Within PBEsol on r2SCAN geometries, an Mo atom dissolved interstitially in amorphous TiSi (relaxed from the largest voids, mean over sites) (remark: the same calculation in r2SCAN missed its lab check; a learned potential made the glass; other atoms move most in some hops; some hops end in hardly any well; single hops understate the barrier to diffusion) is found to have a barrier of the easiest single hop of 1.52 eV and a solution energy at the easiest hop's saddle (against bulk Mo) of 1.65 eV.
an Cu atom dissolved interstitially in amorphous Ta50Si20N30 (relaxed from the largest voids, mean over sites) was studied in PBEsol on r2SCAN geometries (remark: the same calculation in r2SCAN missed its lab check; a learned potential made the glass; single hops understate the barrier to diffusion), where its barrier of the easiest single hop equals 0.94 eV and its solution energy at the easiest hop's saddle (against bulk Cu) equals 1.39 eV.